Calculated properties

| formula | space group | theory | formation energy [eV per atom] |
|---|---|---|---|
| Cu3Ni | R-3m | hybrid DFT (HSE06) | 0.11 |
| Pt2Pd2Co3Ni | C2/m | DFT-PBEsol | -0.01 |
| CuPt7Ge2 | Cm | hybrid DFT (HSE06) | -0.34 |
| Ti2MoS5Se | Cm | rVV10 | -1.09 |